At the r2SCAN level, Ra2Pd2CuTl (Cm) shows a calculated Eg of 0.00 eV.

At the r2SCAN+rVV10 level, Ba4Ag3F11 (R3m, rhombohedral) shows a formation energy of -3.13 eV per atom.

At the HSE06+D3 level, CuSe3Br (Pmna, orthorhombic) shows a net magnetization of 0.00 μB per atom.

At the optB86b-vdW level, SnF4 (I4/mmm, tetragonal) shows a theoretical density of 4.83 g/cm3 and a decomposition energy ΔEd (compound minus competing phases) of -449 meV per atom. When SnF4 (I4/mmm) is measured, the density is 4.78 g/cm³ (tetragonal, 298 K).

According to r2SCAN+rVV10, In2ZrI6 (P21/c, monoclinic) has a theoretical density of 5.12 g/cm3, a decomposition energy ΔEd (compound minus competing phases) of -22 meV per atom and an E_coh of 3.06 eV per atom.

According to r2SCAN, Ni12Sn3Te2 (C2/m, monoclinic) has a theoretical density of 9.25 g/cm3, a decomposition energy ΔEd (compound minus competing phases) of 15 meV per atom, an E_coh of 4.27 eV per atom and a DOS(EF) of 0.35 per eV per atom.

At the r2SCAN+rVV10 level, the (001) surface of Sr2O(O2) (P4/mmm) shows a surface energy σ of 0.46 J/m^2.

At the HSE06 level, LiHg2InTe4 (I-42m, tetragonal) shows a calculated Eg of 1.21 eV.